First-principles data

Formula, Symmetry, Functional, Result, experiment
Ba2CuPdO4, Amm2, DFT-r2SCAN, volume per atom 16.9 Å3/atom, -
Co2Cs5O7, Cmce, DFT-HSE06, magnetization M 0.07 Bohr magnetons per atom, -
Al2CaLa2Mg, Amm2, DFT-r2SCAN, density 3.56 g/cm³; decomposition energy ΔE_d (compound minus competing phases) 66 meV/atom; E_coh 3.42 eV atom⁻¹; DOS(E_F) 0.75 per eV per atom, -
CaLiP, F-43m, LAK, ΔE_f -0.91 eV atom⁻¹, -
La2MnN4Si, I-4, DFT-r2SCAN, maximum local magnetic moment 3.61 μ_B; volume magnetization μ_0M 0.00 T; energy by which FM order is favored over the best competing order -93.3 meV per magnetic atom, -
CrF2, P21/c, r2SCAN+U+rVV10, maximum local magnetic moment 3.12 μ_B; volume magnetization μ_0M 1.27 T; energy by which FM order is favored over the best competing order 4 meV per magnetic atom, "CrF2 (distorted rutile, P21/c): ordered moment = 3.96 μB (for Cr)"
BaGa2Mg2N4, Cm, DFT-r2SCAN, magnetization M 0.00 Bohr magnetons per atom, -
Ca2MgMn2As2O2, I4/mmm, DFT-r2SCAN, volume per atom 16.3 Å3/atom, -
GdOPRu, P4/nmm, DFT-r2SCAN, maximum local magnetic moment 6.85 μ_B; volume magnetization μ_0M 0.00 T; unsigned degree of spin polarisation at E_F 0.0 %; energy by which FM order is favored over the best competing order -6 meV per magnetic atom, -
Au2Mn6Pt, Immm, DFT-r2SCAN, ΔE_f -0.41 eV atom⁻¹, -
Be2K2O3, I2_13, DFT-HSE06, magnetization M 0.00 Bohr magnetons per atom, -
BaBiCeNaO6, F-43m, DFT-r2SCAN, ΔE_f -2.34 eV atom⁻¹, -